Relaxed structures from a DFT study of interstitial Ta in YAl3N4 (Cm)

They can include metastable forms and reference structures, such as a clean host or a free molecule. Learned potentials proposed many of the starting structures, and made any amorphous part.

A periodic cell (Al27N36TaY9, charge +1), relaxed in DD-RSH-CAM with forces of up to 0.19 eV/Å left:
73
Lattice="0 -9.8123 0 9.1326 0 5.0285 -8.6343 -4.9061 5.0669" pbc="T T T"
Y 0.019 -9.764 0.039
Y 0.017 -3.348 0.036
N 0.179 -1.651 1.291
N 0.326 -8.043 1.442
N 0.322 -5.067 1.439
Al 2.327 -8.263 1.688
Al 2.335 -4.85 1.683
Al 1.888 -1.651 2.045
Al -1.338 -1.651 2.418
Al -1.367 -8.215 2.481
Al -1.371 -4.898 2.477
Ta 0.937 -6.551 2.84
N -1.225 -9.854 3.404
N 4.738 -8.212 3.37
N 4.738 -4.905 3.374
N -1.226 -3.261 3.404
N 4.761 -1.652 3.424
N -1.22 -6.557 3.488
N -4.59 -9.791 3.832
N -4.691 -6.551 3.78
N -4.588 -3.316 3.831
N 1.288 -1.652 3.944
N 7.203 -9.788 4.029
N 7.202 -3.326 4.027
Al -5.461 -11.461 4.199
Al -5.502 -8.178 4.307
Al -5.504 -4.927 4.309
N 0.837 -8.04 4.449
Al 6.296 -8.178 4.48
N 0.832 -5.077 4.45
Al 6.302 -4.938 4.477
Al 6.346 -1.65 4.494
Al 0.302 -9.819 4.576
Al 0.3 -3.296 4.576
Y 3.026 -8.152 4.83
Y 3.025 -4.959 4.83
Y -2.722 -9.821 5.028
Y -2.876 -6.559 4.997
Y -2.725 -3.296 5.027
Y 3.234 -1.652 5.019
Al 0.071 -6.562 5.188
N -5.685 -11.464 6.14
N -2.552 -11.464 6.35
N 3.336 -9.748 6.263
N -2.497 -8.159 6.348
N 3.292 -6.556 6.251
N -2.5 -4.96 6.346
N 3.335 -3.365 6.265
N -5.651 -8.083 6.366
N -5.657 -5.03 6.369
N 6.069 -8.171 6.471
N 6.066 -4.943 6.47
N 6.005 -1.65 6.452
N 0.051 -13.061 6.596
N 0.049 -9.866 6.593
Al 5.051 -9.781 7.013
N 0.024 -6.556 6.994
Al 5.013 -6.556 6.984
Al 5.05 -3.33 7.012
Al -0.894 -11.464 7.159
Al -0.888 -8.241 7.263
Al -0.891 -4.875 7.262
Al 1.869 -9.804 7.4
Al 1.87 -3.307 7.404
Al -3.984 -11.465 7.503
Al -3.909 -8.16 7.513
Al 1.912 -6.558 7.539
Al -3.913 -4.956 7.512
N 2.035 -11.458 8.328
N 1.974 -8.228 8.493
N 1.973 -4.885 8.493
N -1.434 -11.466 9.03
Y 0.567 -11.461 9.932

A periodic cell (Al27N36TaY9, charge -1), relaxed in DD-RSH-CAM with forces of up to 0.24 eV/Å left:
73
Lattice="0 -9.8123 0 9.1326 0 5.0285 -8.6343 -4.9061 5.0669" pbc="T T T"
N 0.112 -8.144 1.412
N 0.023 -4.918 1.38
N 0.11 -1.655 1.411
N 2.619 -6.524 1.475
N 2.604 -3.284 1.472
Al 1.744 -4.91 2.117
Al 1.851 -8.141 2.169
Al 1.848 -1.657 2.17
N -3.104 -11.267 2.367
N -3.102 -8.359 2.371
Al -4.067 -6.584 2.436
N -3.112 -4.901 2.396
Al -4.077 -3.224 2.427
Al -1.146 -11.42 2.742
Al -1.137 -8.201 2.749
Al -1.252 -4.91 2.72
N 4.582 -8.133 2.976
N 4.58 -1.673 2.967
N 4.556 -4.904 3.097
N -0.95 -3.252 3.634
N -0.854 -9.812 3.656
N -0.964 -6.56 3.652
Al 6.253 -7.98 3.78
Al 6.258 -1.781 3.779
N 1.522 -4.904 4.033
N 1.576 -8.164 4.054
N 1.582 -1.637 4.055
N -4.776 -13.023 4.21
N -4.765 -6.601 4.221
N -4.963 -9.811 4.3
Al 0.658 -6.539 4.545
Al -5.534 -4.906 4.504
Al 0.662 -3.265 4.542
Al -5.761 -11.463 4.649
Al 0.713 -9.808 4.588
Al -5.759 -8.16 4.645
Y -2.742 -9.818 4.746
Y -2.668 -6.58 5.021
Y -2.672 -3.271 4.98
Y 3.625 -8.256 5.084
Y 8.827 -6.554 5.063
Y 3.514 -4.912 5.061
Y 8.855 -3.261 5.081
Y 3.631 -1.556 5.08
Y -8.316 -4.9 5.179
Ta 6.578 -9.782 5.641
N -2.529 -11.34 6.25
N -2.513 -8.334 6.308
N 3.515 -6.593 6.424
N -2.435 -4.913 6.363
N 3.507 -3.222 6.413
N 0.223 -9.806 6.481
N 3.232 -9.816 6.537
N 0.269 -6.517 6.467
N -5.989 -4.902 6.451
N 0.265 -3.279 6.465
Al -0.679 -11.474 6.875
Al -0.647 -8.133 6.901
Al -0.667 -4.895 7.016
Al -4.242 -11.421 7.19
Al -4.264 -8.204 7.2
Al -4.159 -4.9 7.233
Al 1.976 -6.565 7.505
Al 1.972 -3.241 7.504
Al 1.792 -9.815 7.624
Al 4.723 -9.815 7.587
Al -2.271 -9.768 8.027
N 2.066 -4.905 8.395
N 1.816 -11.494 8.594
N -1.405 -11.326 8.593
N -1.382 -8.236 8.625
N 1.82 -8.13 8.587
N -1.222 -4.881 8.899
